DFT results

We ran r²SCAN+rVV10 on trigonal Ga2AlSbN2As2 in No. 156 and found that its density of states N(E) averaged over approximately EF ± 0.2 eV is 0.192 states/eV per atom.
When Gd4Ni3Al16 in P4/mmm is calculated with PBE+U, the formation enthalpy is -0.46 eV atom⁻¹.